DFT results

At the r2SCAN level, rhombohedral ordered K₀.₅Li₀.₅NbO₃ in #146 shows a mean electron mass of 1.07 electron masses. At the AM05 level, La2Hf2O7 in C2/m shows a mean electron mass of 0.54 electron masses. At the PBEsol level, rhombohedral NiZrF₆ in #148 (remark: doubtful) shows a mean electron mass of 1.73 electron masses. At the MVS level, Ca2SnS3 in P-3m1 shows a mean electron mass of 0.51 electron masses. At the SOGGA11 level, tetragonal LiAg₂SbS₄ in #82 shows a mean electron mass of 0.47 electron masses. At the HSE06 level, tetragonal Be₂CuScTe₄ in #121 shows a mean electron mass of 0.70 electron masses. At the PBEsol level, rhombohedral RbFeF₆ in #166 (remark: doubtful) shows a mean electron mass of 5.70 electron masses. At the r²SCAN+SOC level, monoclinic Cs₂Zn₂SnTe₄ in #12 (remark: doubtful) shows a mean electron mass of 0.35 electron masses. At the PBEsol level, rhombohedral FrKI₂ in #166 shows a mean electron mass of 0.31 electron masses. According to rev-vdW-DF2, rhombohedral Mg₂Pb₃S₅ in #166 has a mean electron mass of 0.34 electron masses. At the r2SCAN level, Ga2Al3P3As2 in Imm2 (remark: doubtful) shows a mean electron mass of 0.37 electron masses. At the r2SCAN level, KLu2NbO6 in R3 (remark: doubtful) shows a mean electron mass of 3.67 electron masses.